DFT results

compound & case & theory & bond distance between Ti and Cl [angstrom] & shortest Ti–O(hydroxo) bond distance [angstrom] & maximum Ti–OH bond distance [angstrom] & shortest Ti–OH2 bond length [angstrom] & greatest titanium–oxygen bond length to an aqua ligand [angstrom] \\
\hline
[TiCl(OH)$_3$(H$_2$O)$_2$]⁻(aq) & distorted octahedral, S = 1/2 & B3LYP-D4/C-PCM with no outer waters & 2.474 & 1.914 & 1.990 & 2.265 & 2.593 \\